With r²SCAN+rVV10, we obtain for tetragonal RbTlCl4 in I4_1/a a formation enthalpy of -1.43 eV atom⁻¹.